Calculated properties

## Hf6MnTe2 (space group #189)
r2SCAN meta-GGA results
nearest-neighbour bond length d(Hf–Mn): 2.59 angstrom
nearest-neighbour bond length d(Hf–Te): 2.97 angstrom

## Na4La3NpTe8 (space group #166)
r²SCAN+rVV10 results
magnetization M: 0.25 μ_B/atom

## BaCeO2Cl (space group #99)
r²SCAN+U results
V/N: 25.2 A^3/atom

## La2Pt4In5 (space group #69)
r2SCAN meta-GGA results
Vzz(La): 15.0 ×10²¹ V/m²
electric field gradient asymmetry η at the lanthanum nucleus: 0.62
absolute value of the nuclear quadrupole coupling constant of lanthanum: 74.9 MHz
position of the highest-frequency peak in the lanthanum NQR spectrum: 15.4 MHz